Calculated properties

crystal & symmetry & system & method & remark & maximum zone-center phonon frequency (no LO-TO splitting) [cm^-1] \\
\hline
O8 Se2 Sn1 Tl2 & R-3m & - & r²SCAN & without LO-TO splitting & 881 \\
Al2 As1 Ga1 P2 & P3m1 & uniaxial strain ε = +1% along [11-20] & PBEsol & without LO-TO splitting & 431 \\
Mg3BN3 & P4/mmm & at 4 GPa & PBEsol & without LO-TO splitting & 1764 \\
Ag1 Cl3 Na2 & Immm & - & HSE06 & without LO-TO splitting & 177 \\